Computed values

## MgPtSn (Pnma)
DFT (r2SCAN) results
average Bader volume of Mg: 6.5 Å³
average Bader volume of Pt: 30.1 Å³
average Bader volume of Sn: 22.1 Å³

## Ca3Au4Zn7 (C2/m)
DFT (r2SCAN) results
imaginary part of the interband dielectric function at 0.5 eV: 110
imaginary part of the interband dielectric function at 0.75 eV: 63
imaginary part of the interband dielectric function at 1 eV: 50
imaginary part of the interband dielectric function at 1.25 eV: 33
imaginary part of the interband dielectric function at 1.5 eV: 25
imaginary part of the interband dielectric function at 2 eV: 14

## ordered MgZr0.5Ti0.5 (P4mm)
DFT (r2SCAN) results
L* (CIELAB colour): 84
colour parameter a*: 0.00
color parameter b*: -1
metric chroma C*_ab: 1

## Zr4Ru3Pd (Pmmm)
DFT (r2SCAN) results
imaginary part of the interband dielectric function at 0.5 eV: 58
imaginary part of the interband dielectric function at 0.75 eV: 47
imaginary part of the interband dielectric function at 1 eV: 35
imaginary part of the interband dielectric function at 1.25 eV: 26
imaginary part of the interband dielectric function at 1.5 eV: 23
imaginary part of the interband dielectric function at 2 eV: 18

## SrIrGa4 (Cmcm)
DFT (r2SCAN) results
per-atom electron population of the occupied Ir(5d) states: 8.2
occupied Ir 5d band center relative to the Fermi level: -2.80 eV
per-atom electron population of the occupied Ga(4s) states: 1.2
occupied Ga 4s band center relative to the Fermi level: -6.04 eV
per-atom electron population of the occupied Ga(4p) states: 2.1
occupied Ga 4p band center relative to the Fermi level: -3.04 eV

## KAgZrTeSeS (P21/m)
r²SCAN+rVV10 results
formation energy relative to the convex hull: 7 meV/atom
cohesive energy E_c: 4.28 eV per atom
mass per unit volume: 5.08 g cm⁻³
SOC-corrected formation energy: -1.217 eV per atom

## La2CoAgIn (P4/mmm)
DFT (r2SCAN) results
imaginary part of the interband dielectric function at 0.5 eV: 92
imaginary part of the interband dielectric function at 0.75 eV: 61
imaginary part of the interband dielectric function at 1 eV: 31
imaginary part of the interband dielectric function at 1.25 eV: 21
imaginary part of the interband dielectric function at 1.5 eV: 16
imaginary part of the interband dielectric function at 2 eV: 13

## LaMg4In15 (P4/mmm)
DFT (r2SCAN) results
per-atom electron population of the occupied La(5d) states: 2.5
occupied La 5d band center relative to the Fermi level: -2.24 eV
per-atom electron population of the occupied La(4f) states: 0.1
occupied La 4f band center relative to the Fermi level: -1.21 eV
per-atom electron population of the occupied In(5s) states: 1.3
occupied In 5s band center relative to the Fermi level: -5.02 eV

## La2OSe2 (Ibam)
DFT (r2SCAN) results
per-atom electron population of the occupied La(5d) states: 1.5
DOS-weighted average of E − E_VBM over occupied La 5d states: -2.74 eV
per-atom electron population of the occupied La(4f) states: 0.2
DOS-weighted average of E − E_VBM over occupied La 4f states: -1.76 eV
per-atom electron population of the occupied O(2p) states: 4.7
DOS-weighted average of E − E_VBM over occupied O 2p states: -3.14 eV

## Y2MnCo2 (Immm)
DFT (r2SCAN) results
elastic stiffness C11: 120 GPa
elastic stiffness C12: 62.0 GPa
elastic stiffness C13: 63.7 GPa
elastic stiffness C22: 137 GPa
elastic stiffness C23: 44.1 GPa
elastic stiffness C33: 139 GPa

## LaPrO2Te (I4mm)
DFT (r2SCAN) results
V/N: 22 Å³ per atom

## copper diselenite (CuSe2O5) (P21/c)
r²SCAN+U results
mean atoms-in-molecules (AIM) charge on Cu: 1.30 e
mean atoms-in-molecules (AIM) charge on Se: 2.09 e
mean atoms-in-molecules (AIM) charge on O: -1.09 e

## SrAlSi2 (P-3m1)
DFT (r2SCAN) results
optical reflectivity R at 450 nm: 42 %
optical reflectivity R at 550 nm: 41 %
optical reflectivity R at 633 nm: 40 %
optical reflectivity R at 650 nm: 40 %

## Gd6Al2SiS14 (P3)
DFT (r2SCAN) results
per-atom electron population of the occupied Gd(5d) states: 1.8
per-atom electron population of the occupied Gd(4f) states: 7.1
DOS-weighted average of E − E_VBM over occupied Gd 4f states: -4.38 eV
per-atom electron population of the occupied Al(3p) states: 1.6
per-atom electron population of the occupied Si(3p) states: 2.2
per-atom electron population of the occupied S(3p) states: 4.7

## Sc4ZrN5 (Immm)
DFT (r2SCAN) results
Re(ε) at 633 nm: 3.0
imaginary part of the dielectric function at 633 nm: 0.49

## Pd3Au2Sb2 (C2/m)
DFT (r2SCAN) results
ΔE_f: -0.2 eV per atom